InGa2AlP4 (P-42m, No. 111), in the unit cell of InGa2AlAs4 / optB88-vdW / calculated direct gap Eg,dir 0.434 eV
BeCd2Te3 (Cc, No. 9) / HSE06 / calculated direct gap Eg,dir 2.346 eV
Mg3Ga2O6 (R3m) / HSE06 / calculated direct gap Eg,dir 4.386 eV
K3Sc2AlSb3H3 (R3, No. 146), in the unit cell of Rb3Sc2AlSb3H3 / r2SCAN / calculated direct gap Eg,dir 1.801 eV
SnPtS2Se2 (Cm) / HSE03 / calculated direct gap Eg,dir 1.535 eV
Rb2KTlBr4 (P2/m) / RS-DDH / calculated direct gap Eg,dir 6.005 eV
Cs2MgH4 (I4/mmm, No. 139) / GW (G0W0@r²SCAN) / calculated direct gap Eg,dir 5.446 eV
Pb4Hg2Se2TeS3 (C2, No. 5) / HSE06 / calculated direct gap Eg,dir 1.198 eV
CaSbO2Cl (P21/m), +1% biaxial strain in the (001) plane / r2SCAN / calculated direct gap Eg,dir 4.271 eV
AgZnSO4F (C2/c) / r2SCAN / calculated direct gap Eg,dir 3.159 eV
Ba2C2Te (C2/m, No. 12) / rev-vdW-DF2 / calculated direct gap Eg,dir 1.850 eV
ordered Al1.5In0.5S3 (R3, No. 146) / DD-PBE0 / calculated direct gap Eg,dir 3.291 eV